Calculated properties

| Formula | Space group | System | Method | Remark | Result | measured |
|---|---|---|---|---|---|---|
| Hf2SnPb3O9 | P4/mmm | - | MACE-MPA-0 (machine-learned potential) | - | lowest zone-center optical phonon frequency (negative if imaginary) -107.3 cm⁻¹ | - |
| SnPbCs2Cl6 | P4/mmm | - | PET-OMat-S (machine-learned potential) | - | Hill shear modulus 9.32 GPa; Hill-averaged Young's modulus 24.51 GPa; C11 48.44 GPa; C12 8.74 GPa; C13 8.88 GPa; C33 48.75 GPa | - |
| Sn4S3Se | - | two-dimensional crystal, +0.75% biaxial strain in its plane | HSE06@PBE | - | calculated energy band gap 1.3 eV | - |
| PbFCl-type SrFBr | - | +3.6% shear strain between [001] and [110] | PBE+D3+SOC | - | calculated energy band gap 5.0 eV | - |
| ScInN2 | P4/mmm | +3.6% uniaxial strain along [110], other dimensions held | r²SCAN | without LO-TO splitting | maximum zone-center phonon frequency (no LO-TO splitting) 518 cm⁻¹ | - |
| Zr2Se3Te | - | sheet | GGA-PBE | - | calculated direct band gap 0.393 eV | - |
| Co3IrSi4 | R3 | - | MACE-MPA-0 (machine-learned potential) | - | C44 116.5 GPa; Poisson's ratio (Voigt–Reuss–Hill average) 0.301; longitudinal acoustic velocity (polycrystalline average) 6.820 km/s; aggregate shear-wave velocity VS 3.639 km/s; elastic-constant Debye temperature TD 536.6 K | - |
| InRbS2 | I-42d | at 1.5 GPa | GGA-PBEsol | - | cell length a 7.334 angstrom; unit-cell edge length c 8.263 angstrom; density 3.952 g cm⁻³; mean nearest-neighbor separation 2.638 angstrom; shortest In–X distance (X in the first shell) 2.451 angstrom; largest In–ligand distance in the first coordination shell 2.451 angstrom | - |
| Ga2InP2As | P3m1 | at 4 GPa | GGA-PBEsol | - | lowest zone-center optical phonon frequency (negative if imaginary) 39.66 cm⁻¹ | - |
| GeSi2 | P3m1 | - | Tersoff (force field) | - | lowest zone-center optical phonon frequency (negative if imaginary) 106.5 cm⁻¹ | - |
| TiMoN2 | P-3m1 | +3% uniaxial strain along [1-100], other dimensions held | GGA-PBE | - | electronic DOS in a window of about ±0.2 eV centered on the Fermi energy 0.338 states/eV per atom; average vF 3.288 10⁵ m/s; E_strained − E_unstrained 13.54 meV atom⁻¹; uniaxial stress (+ tensile, − compressive) 14.36 GPa | - |
| AlSc2N3 | I4/mmm | +3% uniaxial strain along [110] | SevenNet-0+D3(BJ) (machine-learned potential) | - | volume 10 A^3/atom | - |
| ZrBr4 | P2/c | +3% biaxial strain in the (001) plane, other dimensions held | HSE06@PBE | - | calculated direct band gap 4.330 eV | - |
| TiHf2S3Se3 | P3m1 | - | rSCAN | - | directionally averaged hole effective mass (harmonic mean) 0.207 m0 | - |
| NbHfSrPbO6 | F-43m | - | GGA-PBEsol | - | heat of formation -2.7 eV per atom | - |
| Ni3FeB4 | Pm | +3.6% shear strain between [010] and [001] | GGA-PBEsol | - | DOS at the Fermi level 0.431 states/eV per atom; spin polarization near the Fermi level -8.16 %; max. atomic spin moment ms 0.562 μB; E_strained − E_unstrained 5.034 meV atom⁻¹; shear stress component 5.735 GPa | - |
| HfCO4 | Pmmm | at 5 GPa | MACE-MPA-0 (machine-learned potential) | - | volume 10 A^3/atom | - |
| Ti2SiGe | C2/m | +5.4% shear strain between [001] and [010] | revTPSS | - | electronic DOS in a window of about ±0.2 eV centered on the Fermi energy 0.533 states/eV per atom; E_strained − E_unstrained 7.554 meV atom⁻¹; shear stress component 3.228 GPa | - |
| Nb2TaCN2 | P3m1 | - | LDA | doubtful: it includes the strain energy of another functional's geometry | heat of formation -1.1 eV per atom | - |
| Pb5S4Se | Immm | - | GGA-PBE | - | volume 28 A^3/atom | - |
| Au2Cu2InSn | I4mm | - | GGA-PBE | - | heat of formation -0.1 eV per atom | - |
| rhombohedral WS2 | - | - | rev-vdW-DF2 | - | heat of formation -1.0 eV per atom | WS2 (C7, P63/mmc): formation enthalpy = -259.4 kJ/mol, or -0.8962 eV/atom (298.15 K) |
| InScSi2O7 | C2/m | - | GGA-PBEsol | - | heat of formation -2.8 eV per atom | - |
| Pb3Cd3Sb2WO14 | P321 | - | GGA-PBE | - | density 6.444 g cm⁻³; mean nearest-neighbor separation 2.000 angstrom; cell length a 9.240 angstrom; unit-cell edge length c 5.612 angstrom; average of the 4 shortest interatomic distances from the Cd site 2.192 angstrom | - |